Relaxed structures from a DFT study of Fe on Si's site in Si3N4 (P63/m)

They can include metastable forms and reference structures, such as a clean host or a free molecule. Learned potentials proposed many of the starting structures, and made any amorphous part.

A periodic cell (FeN96Si71, charge -1, net moment 5 μB), relaxed in DD-r2SCAN (24.8% exact exchange):
168
Lattice="0 -13.1054 0 11.3496 -6.5527 0 -3.7832 6.5527 11.5686" pbc="T T T"
N 8.578 -15.261 0.725
Si 5.365 -14.615 0.725
Si 9.98 -14.26 0.728
N 5.182 -12.901 0.72
N 1.36 -11.153 0.718
N 8.939 -11.144 0.735
Si -0.215 -10.451 0.722
Si 7.358 -10.437 0.734
N -0.003 -8.745 0.714
N 4.794 -8.727 0.715
N 7.566 -8.731 0.705
Si 1.579 -8.07 0.717
Si 9.151 -8.061 0.726
Si 6.184 -7.685 0.69
N 1.407 -6.351 0.719
N 8.979 -6.343 0.72
N 5.157 -4.523 0.695
Si 3.571 -3.876 0.716
N 1.025 -2.179 0.713
N 3.777 -2.17 0.724
Si 2.404 -1.145 0.72
N 6.184 -6.662 2.008
N 3.773 -10.942 2.14
Si 5.99 -5.006 2.138
N 10.334 -17.495 2.169
Si 7.781 -15.746 2.176
N 6.2 -15.052 2.172
N 2.365 -13.318 2.168
N 9.976 -13.322 2.169
Si 5.156 -11.955 2.168
Si 2.195 -11.601 2.164
Si 9.779 -11.61 2.172
N 6.562 -10.96 2.171
Si 3.979 -9.227 2.169
N 2.394 -8.529 2.155
N 10.019 -8.493 2.155
Si 1.388 -5.41 2.169
Si 8.927 -5.402 2.171
N 0.011 -4.377 2.167
N 2.781 -4.39 2.166
N 7.578 -4.337 2.174
Si 0.222 -2.67 2.162
N 8.581 -15.241 3.619
Si 5.365 -14.611 3.617
Si 9.991 -14.253 3.622
N 5.174 -12.899 3.616
N 1.367 -11.151 3.612
N 8.948 -11.225 3.619
Si 7.388 -10.474 3.617
Si -0.21 -10.449 3.614
N 4.706 -8.787 3.616
N 7.692 -8.832 3.614
N 0.004 -8.744 3.618
Si 1.592 -8.077 3.616
Si 9.181 -8.078 3.614
Fe 6.219 -7.651 3.616
N 1.418 -6.355 3.616
N 8.964 -6.352 3.615
N 5.17 -4.58 3.617
Si 3.59 -3.898 3.616
N 1.026 -2.187 3.612
N 3.786 -2.186 3.614
Si 2.408 -1.158 3.61
Si 5.156 -11.956 5.065
Si 2.195 -11.601 5.059
N 6.561 -10.96 5.063
N 3.773 -10.942 5.09
Si 3.98 -9.227 5.063
N 2.395 -8.529 5.077
N -1.373 -6.769 5.076
Si 1.387 -5.41 5.063
Si 8.927 -5.402 5.06
Si -1.571 -5.058 5.066
Si 5.99 -5.005 5.095
N 0.011 -4.378 5.063
N 2.781 -4.391 5.066
N 7.579 -4.336 5.062
Si 0.222 -2.67 5.063
Si 7.781 -2.64 5.062
N -1.331 -1.941 5.072
N 6.2 -1.946 5.063
N 2.364 -0.213 5.052
N -1.016 2.164 5.059
N 6.184 -6.661 5.223
N 8.578 -15.258 6.514
N 5.183 -12.902 6.512
N 1.36 -11.151 6.503
N 8.938 -11.146 6.504
Si -0.214 -10.45 6.505
Si 7.357 -10.437 6.501
N -0.003 -8.744 6.524
N 4.794 -8.727 6.518
N 7.566 -8.731 6.524
Si 1.58 -8.07 6.516
Si 9.15 -8.061 6.502
Si -1.368 -7.706 6.518
Si 6.184 -7.684 6.541
N 1.406 -6.351 6.513
N 8.98 -6.343 6.51
N 5.158 -4.523 6.539
Si 3.572 -3.876 6.517
N 1.025 -2.182 6.51
N 3.777 -2.171 6.503
Si 5.365 -1.51 6.51
Si 2.403 -1.147 6.498
Si 0.206 -2.665 7.95
N 2.371 -0.202 7.936
Si 2.197 1.514 7.947
Si 5.157 -11.955 7.954
N 3.78 -10.923 7.963
N 6.554 -10.941 7.951
Si 3.993 -9.215 7.958
N 2.413 -8.515 7.962
N -1.4 -6.756 7.959
N 6.148 -6.753 8.001
Si 1.374 -5.403 7.955
Si -1.587 -5.04 7.952
Si 5.977 -5.037 7.966
N -0.003 -4.372 7.951
N 2.767 -4.385 7.96
N 7.565 -4.368 7.959
Si 7.772 -2.661 7.953
N -1.368 -1.96 7.951
N 6.199 -1.954 7.956
Si -2.411 1.149 7.953
N -1.019 2.169 7.954
Si 7.353 -10.442 9.397
N -0.002 -8.733 9.406
N 4.794 -8.725 9.411
N 7.563 -8.735 9.406
Si 1.583 -8.063 9.404
Si -1.377 -7.701 9.402
Si 6.185 -7.702 9.422
N 1.402 -6.346 9.401
N -2.419 -4.591 9.397
N 5.15 -4.583 9.416
Si 3.572 -3.888 9.407
N 1.011 -2.173 9.391
N 3.78 -2.181 9.388
Si -2.202 -1.513 9.395
Si 5.364 -1.51 9.4
Si 2.401 -1.15 9.376
N -2.379 0.205 9.399
N 5.184 0.206 9.399
N 1.365 1.969 9.388
Si -0.211 2.665 9.396
N -2.771 4.387 9.398
Si 5.154 -11.957 10.846
N 3.78 -10.923 10.849
N 6.549 -10.939 10.842
N 2.416 -8.507 10.848
N -1.409 -6.754 10.844
Si 1.374 -5.401 10.848
Si -1.586 -5.038 10.842
N -0.003 -4.37 10.834
N 7.566 -4.37 10.846
Si 0.21 -2.661 10.844
Si 7.774 -2.663 10.843
N -1.372 -1.965 10.839
N 6.2 -1.957 10.844
N 2.363 -0.202 10.798
Si -2.409 1.149 10.844
Si 2.193 1.514 10.837
N -1.018 2.17 10.842
Si 3.988 -9.217 10.853
N 6.165 -6.755 10.862
Si 5.98 -5.039 10.856
N 2.771 -4.387 10.852

A periodic cell (FeN96Si71, charge -2, net moment 4 μB), relaxed in DD-r2SCAN (24.8% exact exchange):
168
Lattice="0 -13.1054 0 11.3496 -6.5527 0 -3.7832 6.5527 11.5686" pbc="T T T"
Si 5.367 -14.62 0.723
Si 9.966 -14.249 0.726
N 5.176 -12.9 0.734
N 1.367 -11.14 0.73
N 8.939 -11.138 0.727
Si -0.213 -10.443 0.722
Si 7.358 -10.447 0.725
N -0.007 -8.736 0.718
N 4.798 -8.717 0.702
N 7.563 -8.739 0.725
Si 1.573 -8.064 0.712
Si 9.146 -8.065 0.728
Si 6.191 -7.699 0.712
N 8.974 -6.35 0.728
N 1.412 -6.345 0.719
N 5.152 -4.598 0.718
Si 3.579 -3.891 0.72
N 1.011 -2.153 0.727
N 3.778 -2.183 0.742
Si 2.411 -1.144 0.728
N 8.565 -15.25 0.791
Si 3.985 -9.206 2.141
N 10.337 -17.493 2.17
Si 7.767 -15.759 2.201
N 6.184 -15.072 2.182
N 2.381 -13.306 2.175
N 9.955 -13.303 2.181
Si 5.154 -11.956 2.176
Si 2.2 -11.587 2.175
Si 9.77 -11.592 2.171
N 3.782 -10.917 2.159
N 6.556 -10.946 2.17
N 2.401 -8.517 2.152
N 9.979 -8.515 2.173
N 6.175 -6.754 2.152
Si 1.377 -5.404 2.162
Si 8.941 -5.401 2.169
Si 5.986 -5.041 2.162
N 0.004 -4.365 2.159
N 2.772 -4.387 2.168
N 7.567 -4.365 2.191
Si 0.208 -2.658 2.167
N 4.785 -8.697 3.549
N 8.574 -15.257 3.64
Si 5.359 -14.618 3.621
Si 9.974 -14.25 3.621
N 5.185 -12.903 3.619
N 1.367 -11.149 3.62
N 8.938 -11.136 3.612
Si -0.208 -10.443 3.616
Si 7.356 -10.444 3.618
N -0.007 -8.735 3.6
N 7.564 -8.737 3.61
Si 1.582 -8.068 3.612
Si 9.145 -8.062 3.618
Si 6.186 -7.697 3.608
N 1.397 -6.347 3.603
N 8.98 -6.346 3.613
N 5.153 -4.59 3.609
Si 3.576 -3.894 3.614
N 1.015 -2.166 3.608
N 3.776 -2.185 3.621
Si 2.408 -1.145 3.62
N 3.79 -10.922 5.032
Si 4.005 -9.194 5.027
N 2.399 -8.519 5.046
N 6.254 -6.719 5.024
N -0.009 -4.369 5.035
Si 0.207 -2.67 5.048
Si 5.163 -11.955 5.073
Si 2.21 -11.588 5.074
N 6.573 -10.958 5.057
N -1.414 -6.752 5.064
Si 1.365 -5.403 5.051
Si 8.943 -5.401 5.06
Si -1.592 -5.039 5.064
Si 6.002 -5.033 5.052
N 2.77 -4.395 5.055
N 7.58 -4.353 5.07
Si 7.775 -2.653 5.076
N 6.186 -1.99 5.058
N -1.356 -1.95 5.055
N 2.38 -0.211 5.067
N -1.015 2.167 5.056
N 4.924 -8.688 6.281
N 8.56 -15.253 6.521
N 5.244 -12.935 6.491
N 1.354 -11.167 6.507
N 8.935 -11.139 6.509
Si -0.203 -10.44 6.505
Si 7.348 -10.426 6.512
N -0.028 -8.737 6.468
N 7.612 -8.729 6.51
Si 1.573 -8.061 6.519
Si 9.174 -8.057 6.509
Si -1.381 -7.701 6.51
Si 6.218 -7.701 6.474
N 1.365 -6.333 6.483
N 8.992 -6.34 6.507
N 5.157 -4.605 6.502
Si 3.576 -3.912 6.507
N 1.02 -2.208 6.488
N 3.779 -2.202 6.507
Si 5.365 -1.533 6.507
Si 2.397 -1.172 6.506
N -0.003 -4.378 7.95
Si 0.222 -2.679 7.946
N -1.331 -1.941 7.949
Si 5.164 -12 7.956
N 3.771 -11.14 7.957
N 6.562 -10.954 7.954
Fe 4.094 -9.221 7.954
N 2.292 -8.436 7.952
N -1.409 -6.758 7.958
N 6.196 -6.766 7.952
Si 1.367 -5.428 7.953
Si 5.99 -5.067 7.953
Si -1.59 -5.041 7.955
N 2.773 -4.413 7.953
N 7.57 -4.371 7.956
Si 7.767 -2.664 7.961
N 6.182 -1.994 7.959
N 2.289 -0.271 7.95
Si -2.4 1.156 7.952
Si 2.209 1.471 7.953
N -1.017 2.182 7.953
Si 7.347 -10.426 9.396
N -0.027 -8.737 9.441
N 7.611 -8.729 9.389
Si 1.574 -8.06 9.386
Si -1.38 -7.701 9.407
Si 6.217 -7.702 9.431
N 1.365 -6.333 9.423
N -2.416 -4.588 9.402
N 5.158 -4.604 9.403
Si 3.576 -3.912 9.4
N 1.02 -2.208 9.402
N 3.78 -2.203 9.404
Si -2.177 -1.505 9.389
Si 5.366 -1.533 9.411
Si 2.397 -1.173 9.394
N -2.358 0.213 9.396
N 5.245 0.17 9.422
N 1.354 1.938 9.399
Si -0.202 2.666 9.401
N -2.788 4.405 9.403
N 4.925 -8.691 9.628
Si 5.163 -11.956 10.841
Si -1.594 -5.038 10.848
N 7.581 -4.353 10.844
Si 0.205 -2.67 10.84
Si 7.777 -2.653 10.85
N -1.36 -1.951 10.843
N 2.385 -0.212 10.832
Si -2.405 1.152 10.843
Si 2.211 1.516 10.831
N -1.014 2.168 10.85
N 6.572 -10.958 10.851
N 3.79 -10.924 10.881
Si 4.005 -9.196 10.882
N 2.399 -8.519 10.859
N -1.416 -6.753 10.854
N 6.251 -6.718 10.879
Si 1.363 -5.403 10.855
Si 6.002 -5.032 10.853
N -0.012 -4.369 10.861
N 2.77 -4.397 10.852
N 6.19 -1.988 10.862

A periodic cell (FeN96Si71, charge -1, net moment 5 μB), relaxed in r2SCAN:
168
Lattice="0 -13.173 0 11.4081 -6.5865 0 -3.8027 6.5865 11.6245" pbc="T T T"
N 8.622 -15.339 0.729
Si 5.393 -14.69 0.728
Si 10.031 -14.333 0.731
N 5.21 -12.968 0.724
N 1.367 -11.21 0.722
N 8.985 -11.202 0.738
Si -0.215 -10.504 0.725
Si 7.396 -10.491 0.737
N -0.003 -8.789 0.718
N 4.819 -8.772 0.718
N 7.606 -8.777 0.71
Si 1.587 -8.111 0.72
Si 9.198 -8.102 0.73
Si 6.217 -7.727 0.697
N 1.414 -6.384 0.723
N 9.026 -6.376 0.724
N 5.183 -4.549 0.699
Si 3.59 -3.896 0.719
N 1.03 -2.189 0.717
N 3.797 -2.182 0.728
Si 2.416 -1.151 0.724
N 6.216 -6.698 2.021
N 10.387 -17.584 2.179
Si 7.821 -15.828 2.187
N 6.232 -15.13 2.182
N 2.377 -13.386 2.178
N 10.027 -13.39 2.179
Si 5.183 -12.017 2.178
Si 2.206 -11.661 2.175
Si 9.829 -11.67 2.183
N 3.792 -10.998 2.151
N 6.594 -11.016 2.182
Si 4.001 -9.274 2.18
N 2.409 -8.571 2.166
N 10.069 -8.537 2.167
Si 1.394 -5.437 2.179
Si 8.975 -5.43 2.181
Si 6.021 -5.033 2.151
N 0.01 -4.399 2.177
N 2.795 -4.413 2.177
N 7.618 -4.36 2.185
Si 0.222 -2.683 2.173
N 8.626 -15.319 3.637
Si 5.393 -14.687 3.635
Si 10.042 -14.327 3.639
N 5.201 -12.966 3.634
N 8.992 -11.28 3.636
N 1.373 -11.208 3.629
Si -0.211 -10.503 3.632
Si 7.424 -10.524 3.634
N 7.726 -8.873 3.632
N 0.004 -8.788 3.636
N 4.733 -8.832 3.634
Si 1.601 -8.117 3.634
Si 9.225 -8.117 3.631
Fe 6.245 -7.688 3.633
N 1.425 -6.388 3.633
N 9.016 -6.383 3.633
N 5.195 -4.603 3.634
Si 3.608 -3.918 3.634
N 1.03 -2.197 3.63
N 3.805 -2.197 3.632
Si 2.42 -1.164 3.628
Si 5.183 -12.017 5.089
Si 2.206 -11.661 5.084
N 3.792 -10.998 5.114
N 6.594 -11.016 5.087
Si 4.001 -9.274 5.088
N 2.409 -8.571 5.101
N -1.381 -6.803 5.1
Si 1.394 -5.437 5.087
Si 8.975 -5.429 5.084
Si -1.58 -5.083 5.09
Si 6.021 -5.033 5.118
N 0.01 -4.4 5.087
N 2.795 -4.414 5.09
N 7.618 -4.36 5.086
Si 0.221 -2.683 5.087
Si 7.821 -2.654 5.086
N -1.339 -1.951 5.096
N 6.232 -1.957 5.087
N 2.376 -0.213 5.076
N -1.021 2.176 5.084
N 6.216 -6.698 5.245
N 8.622 -15.336 6.545
N 5.21 -12.969 6.544
N 1.367 -11.209 6.535
N 8.983 -11.205 6.536
Si -0.214 -10.503 6.537
Si 7.395 -10.492 6.532
N 4.819 -8.772 6.549
Si 1.588 -8.11 6.547
Si 9.197 -8.102 6.533
Si -1.376 -7.746 6.549
N 1.413 -6.383 6.544
N 9.026 -6.376 6.541
Si 3.59 -3.897 6.548
N 1.029 -2.192 6.541
N 3.797 -2.183 6.534
Si 5.392 -1.518 6.542
Si 2.415 -1.153 6.53
N -0.002 -8.788 6.555
N 7.606 -8.777 6.554
Si 6.217 -7.726 6.569
N 5.184 -4.548 6.57
Si 5.183 -12.017 7.992
N 3.8 -10.98 8.002
N 6.588 -10.998 7.99
Si 4.014 -9.262 7.997
N 2.426 -8.559 8
N -1.408 -6.791 7.998
N 6.18 -6.789 8.038
Si 1.381 -5.431 7.994
Si -1.595 -5.066 7.99
Si 6.008 -5.065 8.004
N -0.003 -4.395 7.989
N 2.781 -4.408 7.998
N 7.604 -4.391 7.997
Si 0.207 -2.679 7.988
Si 7.812 -2.675 7.992
N -1.375 -1.97 7.99
N 6.232 -1.964 7.995
N 2.384 -0.203 7.975
Si -2.423 1.155 7.991
Si 2.208 1.521 7.986
N -1.024 2.18 7.992
Si 7.391 -10.496 9.443
Si 1.592 -8.104 9.45
Si -1.384 -7.741 9.448
N 1.409 -6.38 9.447
N -2.431 -4.615 9.442
N 1.017 -2.184 9.436
N 3.8 -2.193 9.433
Si -2.213 -1.521 9.441
Si 5.392 -1.518 9.446
Si 2.413 -1.156 9.423
N -2.391 0.205 9.445
N 5.211 0.207 9.445
N 1.372 1.978 9.434
Si -0.212 2.678 9.442
N -2.785 4.41 9.444
N -0.002 -8.778 9.451
N 4.819 -8.77 9.457
N 7.602 -8.781 9.452
Si 6.217 -7.742 9.467
N 5.177 -4.608 9.46
Si 3.591 -3.909 9.452
Si 5.181 -12.018 10.899
N 3.799 -10.98 10.902
N 6.583 -10.996 10.894
Si 4.009 -9.265 10.906
N 2.429 -8.551 10.901
N -1.417 -6.789 10.897
N 6.197 -6.79 10.914
Si 1.382 -5.429 10.9
Si -1.594 -5.064 10.895
Si 6.011 -5.066 10.908
N -0.003 -4.393 10.887
N 2.785 -4.411 10.904
N 7.604 -4.393 10.898
Si 0.211 -2.675 10.896
Si 7.814 -2.676 10.895
N -1.378 -1.974 10.891
N 6.232 -1.967 10.896
N 2.376 -0.204 10.852
Si -2.421 1.155 10.897
Si 2.204 1.52 10.89
N -1.023 2.18 10.894

A periodic cell (FeN96Si71, charge -2, net moment 4 μB), relaxed in r2SCAN:
168
Lattice="0 -13.173 0 11.4081 -6.5865 0 -3.8027 6.5865 11.6245" pbc="T T T"
Si 5.394 -14.695 0.727
Si 10.015 -14.323 0.727
N 5.204 -12.967 0.737
N 1.373 -11.198 0.733
N 8.984 -11.196 0.73
Si -0.214 -10.497 0.725
Si 7.396 -10.501 0.728
N -0.008 -8.781 0.721
N 4.822 -8.762 0.705
N 7.602 -8.784 0.728
Si 1.581 -8.105 0.716
Si 9.193 -8.107 0.732
Si 6.222 -7.74 0.716
N 1.419 -6.379 0.723
N 9.02 -6.384 0.731
N 5.177 -4.622 0.722
Si 3.596 -3.912 0.724
N 1.015 -2.164 0.73
N 3.797 -2.194 0.745
Si 2.423 -1.151 0.732
N 8.609 -15.33 0.792
N 10.39 -17.585 2.181
Si 7.807 -15.84 2.211
N 6.216 -15.15 2.192
N 2.392 -13.374 2.185
N 10.005 -13.372 2.19
Si 5.18 -12.017 2.186
Si 9.819 -11.653 2.181
Si 2.211 -11.647 2.185
N 3.801 -10.974 2.169
N 6.589 -11.003 2.18
Si 4.005 -9.253 2.152
N 2.414 -8.561 2.163
N 10.031 -8.558 2.184
N 6.205 -6.79 2.164
Si 1.384 -5.432 2.173
Si 8.987 -5.429 2.18
Si 6.016 -5.068 2.173
N 0.003 -4.388 2.17
N 2.786 -4.411 2.178
N 7.605 -4.388 2.201
Si 0.208 -2.672 2.177
Si 5.387 -14.694 3.639
Si 10.025 -14.324 3.637
N 5.213 -12.97 3.636
N 1.373 -11.207 3.637
N 8.983 -11.195 3.63
Si -0.21 -10.498 3.634
Si 7.394 -10.498 3.636
N -0.007 -8.781 3.617
N 7.603 -8.783 3.628
N 4.808 -8.743 3.569
Si 1.589 -8.11 3.63
Si 9.192 -8.104 3.636
Si 6.216 -7.737 3.628
N 1.404 -6.38 3.621
N 9.026 -6.379 3.631
N 5.179 -4.615 3.627
Si 3.594 -3.914 3.632
N 1.02 -2.176 3.626
N 3.796 -2.196 3.639
Si 2.42 -1.152 3.638
N 8.617 -15.335 3.657
Si 5.188 -12.017 5.096
Si 2.22 -11.648 5.098
N 3.808 -10.98 5.056
N 6.605 -11.015 5.082
Si 4.021 -9.244 5.053
N 2.41 -8.563 5.07
N -1.42 -6.787 5.088
N 6.281 -6.757 5.051
Si 1.374 -5.432 5.076
Si 8.99 -5.429 5.085
Si -1.599 -5.065 5.088
Si 6.032 -5.061 5.077
N -0.008 -4.391 5.061
N 2.785 -4.418 5.08
N 7.618 -4.377 5.095
Si 0.208 -2.683 5.074
Si 7.815 -2.667 5.1
N -1.363 -1.96 5.08
N 6.219 -1.998 5.083
N 2.391 -0.212 5.092
N -1.02 2.178 5.082
N 4.939 -8.735 6.318
N 5.267 -13 6.523
N 1.362 -11.223 6.539
N 8.982 -11.197 6.54
Si -0.203 -10.494 6.537
Si 7.387 -10.482 6.544
N -0.024 -8.782 6.503
N 7.647 -8.776 6.543
Si 9.218 -8.1 6.541
Si -1.385 -7.741 6.541
Si 6.243 -7.745 6.511
N 1.377 -6.367 6.516
N 9.038 -6.374 6.539
N 5.184 -4.627 6.534
Si 3.596 -3.931 6.538
N 1.025 -2.215 6.521
N 3.799 -2.212 6.539
Si 5.393 -1.539 6.538
Si 2.41 -1.176 6.539
N 8.606 -15.33 6.552
Si 1.587 -8.104 6.553
Si 5.19 -12.057 7.995
N 3.796 -11.177 7.995
N 6.599 -11.016 7.992
Fe 4.125 -9.264 7.992
N 2.32 -8.486 7.991
N -1.415 -6.792 7.997
N 6.227 -6.797 7.991
Si 1.376 -5.455 7.991
Si -1.597 -5.067 7.994
Si 6.021 -5.09 7.991
N -0.002 -4.4 7.988
N 2.788 -4.434 7.992
N 7.61 -4.391 7.995
Si 0.222 -2.691 7.985
Si 7.809 -2.676 7.999
N -1.339 -1.952 7.988
N 6.216 -2 7.997
N 2.308 -0.266 7.989
Si -2.412 1.162 7.99
Si 2.225 1.486 7.991
N -1.021 2.192 7.992
Si 7.386 -10.482 9.441
N 7.646 -8.776 9.434
Si 1.588 -8.104 9.429
N -2.427 -4.612 9.447
N 5.185 -4.626 9.449
Si 3.596 -3.931 9.446
N 1.025 -2.215 9.447
N 3.8 -2.213 9.449
Si -2.191 -1.514 9.435
Si 2.411 -1.176 9.439
N -2.37 0.213 9.442
N 1.362 1.949 9.444
Si -0.202 2.679 9.446
N -2.801 4.429 9.449
N -0.023 -8.782 9.483
Si -1.384 -7.741 9.452
Si 6.242 -7.745 9.47
N 1.376 -6.367 9.467
Si 5.394 -1.539 9.456
N 5.269 0.173 9.467
N 4.939 -8.737 9.667
Si 5.189 -12.018 10.893
N 3.808 -10.982 10.933
N 6.604 -11.015 10.903
Si 4.021 -9.246 10.933
N 2.41 -8.564 10.912
N -1.422 -6.788 10.906
N 6.278 -6.755 10.929
Si 1.372 -5.431 10.907
Si -1.601 -5.064 10.9
Si 6.033 -5.06 10.905
N -0.01 -4.391 10.912
N 2.785 -4.42 10.904
N 7.62 -4.376 10.897
Si 0.206 -2.682 10.891
Si 7.817 -2.666 10.902
N -1.367 -1.962 10.894
N 6.223 -1.996 10.913
N 2.396 -0.213 10.885
Si -2.417 1.158 10.895
Si 2.221 1.522 10.884
N -1.019 2.179 10.902
